DFT results

| crystal | symmetry | system | theory | remark | electron affinity [eV] |
|---|---|---|---|---|---|
| Ga2STe2 | Imm2 | (100)-oriented surface, film thickness 6.2 Å | LDA | - | 4.13 |
| MnAuO3 | P21/m | (100)-oriented surface, film thickness 8.9 Å | HISS | not the ground state | 7.69 |
| VSe2H | - | v_{Se}^{×} defect in a sheet, 48-atom simulation cell | GGA-PBEsol | - | 4.61 |
| Pb4SnSSe4 | R3m | (11-20)-oriented surface, film thickness 4.3 Å | rev-vdW-DF2 | - | 3.50 |
| SrCa2Te3 | Immm | (010)-oriented surface, film thickness 12.8 Å | HSE03 | - | 2.58 |
| CdZn4O5 | I-4 | (100)-oriented surface, film thickness 11.0 Å | HSE | - | 4.62 |
| RbLiBr2 | Immm | (001)-oriented surface, film thickness 7.7 Å | GGA-PBEsol | - | 2.26 |
| BiRhBr6 | C2 | two-dimensional crystal, 3L | rVV10 | - | 5.20 |